DFT (r2SCAN) run on Zr5InSi3 in P63/mcm finished: volume per atom = 19.2 Å^3/atom
DFT (r2SCAN) run on Al1 B2 Ru2 in I4/mmm, tetragonal finished: volume per atom = 10.7 Å^3/atom